First-principles data

gaseous MoO2MeCl, name: chloro(methyl)dioxomolybdenum by ωB97X-D3(BJ) => O-Mo-O angle 109 degrees
gaseous MoO2MeCl⁻, doublet, anion of: chloro(methyl)dioxomolybdenum by ωB97X-D3(BJ) => O-Mo-O angle 119 degrees